Simulation summary

When Ru at the Σ11 STGB (boundary plane (113), tilt axis [1-10]) in fcc Rh (sitting substitutionally on Rh positions, solute excess counted as 8.35 solute atoms per nm²) is calculated with DFT (r2SCAN) (remark: the solute's site lies off the boundary plane), the shortest Ru–Rh interatomic distance is 2.63 angstrom, the shortest Ru–Ru interatomic distance is 2.69 angstrom, the Bader charge q_B of the Ru impurity is 0.19 e and the grain boundary expansion relative to the clean boundary, measured along the boundary normal is -0.02 angstrom.